DFT-r2SCAN gives Al1 Ni3 Y4 (Pmm2, #25) a second-order elastic constant C<sub>44</sub> of 30.0 GPa, a second-order elastic constant C<sub>55</sub> of 22.8 GPa and a second-order elastic constant C<sub>66</sub> of 40.1 GPa.
DFT-r2SCAN gives As5 Co1 Ti10 (I422, #97) a second-order elastic constant C<sub>11</sub> of 299 GPa, a second-order elastic constant C<sub>12</sub> of 108 GPa, a second-order elastic constant C<sub>13</sub> of 74.8 GPa, a second-order elastic constant C<sub>33</sub> of 235 GPa, a second-order elastic constant C<sub>44</sub> of 56.4 GPa and a second-order elastic constant C<sub>66</sub> of 116 GPa.